Calculated properties

With rigid-ion Morse (force field), we obtain for BaSrZr2O6 (Amm2) (remark: doubtful) a shear modulus (Hill average) of 101.6 GPa, a Young's modulus (Hill average) of 256.8 GPa, a Poisson's ratio (Hill average) of 0.263, a longitudinal speed of sound in a polycrystal of 7.427 km/s, a transverse speed of sound in a polycrystal of 4.210 km/s and an elastic Debye temperature of 570.6 K.